1. VP2 (I4/mcm): r2SCAN meta-GGA mean atomic volume 13.8 Å³ per atom
2. SrLa3AlN3 (I4mm): r2SCAN meta-GGA mean atomic volume 21.2 Å³ per atom